Task: estimate the r²SCAN result for Ni6Cu5Al (Immm, #71).
Answer: first-shell Ni bond distance (max.) 2.534 Å

Task: estimate the r²SCAN result for TaVNi6 (Pmm2, #25).
Answer: first-shell Ni bond distance (max.) 2.665 Å

Task: estimate the r2SCAN+rVV10 result for Ni10SnSiSe4 (Cmmm, #65).
Answer: first-shell Ni bond distance (max.) 2.652 Å

Task: estimate the GGA-PBEsol result for Cr5NiTe8 (P2/m) (-1.5% biaxial strain in the (001) plane).
Answer: first-shell Ni bond distance (max.) 2.976 Å and relative change in the (001) interplanar spacing 1.564 %

Q: What does r²SCAN give for NiAg8In5 (Amm2) (at 5 GPa)?
A: The first-shell Ni bond distance (max.) is 3.051 Å and the ΔV/V is -4.896 %.

Task: estimate the HSE result for La4Ni3PtO10 (P-1, #2) (-1% (001) biaxial strain).
Answer: first-shell Ni bond distance (max.) 2.164 Å and relative change in the (001) interplanar spacing 1.046 %

Task: estimate the r²SCAN result for D0a MoNi3 (-1.2% (010) biaxial strain).
Answer: first-shell Ni bond distance (max.) 2.549 Å and relative change in the (010) interplanar spacing 0.975 %

Task: estimate the r²SCAN result for Ca4Ni4Al (C2/m, #12) (+0.75% (010) biaxial strain).
Answer: first-shell Ni bond distance (max.) 2.635 Å and relative change in the (010) interplanar spacing -0.472 %

Q: What does GGA-PBEsol give for Fe2CoNiGe8 (Immm, #71) (+0.8% (010) biaxial strain)?
A: The first-shell Ni bond distance (max.) is 2.350 Å and the relative change in the (010) interplanar spacing is -0.188 %.

Task: estimate the GGA-PBEsol result for Co2PtNi (Pmma, #51) (at 4 GPa).
Answer: first-shell Ni bond distance (max.) 2.672 Å and ΔV/V -1.569 %

Q: What does r²SCAN give for Fe7Ni (Pmmm, #47) (-0.75% (001) biaxial strain)?
A: The first-shell Ni bond distance (max.) is 2.474 Å and the relative change in the (001) interplanar spacing is 0.595 %.

Task: estimate the r2SCAN+rVV10 result for NiPS3 (C2/m, #12) (uniaxially strained by +3% along [100]).
Answer: first-shell Ni bond distance (max.) 2.487 Å and mean ε_trans -0.538 %

Q: What does r²SCAN give for LaNiO3 (Imma, #74) (-4.5% (001) biaxial strain)?
A: The first-shell Ni bond distance (max.) is 1.931 Å and the relative change in the (001) interplanar spacing is 4.474 %.

Q: What does r²SCAN give for W2Ru3Ni (Cm, #8) (-1.2% (100) biaxial strain)?
A: The first-shell Ni bond distance (max.) is 2.938 Å and the relative change in the (100) interplanar spacing is 1.421 %.

Task: estimate the r²SCAN result for NiAgCuAl (Pmmm, #47) (+2% (001) biaxial strain).
Answer: first-shell Ni bond distance (max.) 2.729 Å and relative change in the (001) interplanar spacing -2.307 %

Task: estimate the r²SCAN result for MoW5Ir4Ni2 (Cm, #8) (+1.2% (001) biaxial strain).
Answer: first-shell Ni bond distance (max.) 2.787 Å and relative change in the (001) interplanar spacing -1.296 %